Simulation summary

Crystal & Space group & expt. & Functional & Cohesive energy [eV/atom] \\
\hline
SeOF2 & P1 & - & AFQMC & 3.111 \\
InB4PAs4 & I-4 & - & AFQMC & 4.242 \\
ordered In0.25Al0.75P0.5Sb0.5 & Cmm2 & - & AFQMC & 3.623 \\
SnSeS4 & P2/m & - & AFQMC & 3.055 \\
PbGe3Si2N8 & R3m & - & AFQMC & 4.699 \\
B5P2AsBiSb & P1 & - & AFQMC & 4.500 \\
RbClF2 & C2/m & - & AFQMC & 2.697 \\
SrMgC4 & Cmmm & - & AFQMC & 5.455 \\
rock-salt gallium mononitride & Fm-3m & GaN (wurtzite, P63mc): cohesive energy = 4.53 eV per atom & AFQMC & 4.101 \\
ordered In0.25Al0.75P & Amm2 & - & AFQMC & 4.074 \\
K2CaGeO4 & I-4 & - & AFQMC & 4.583 \\
BTeF & Amm2 & - & AFQMC & 4.071 \\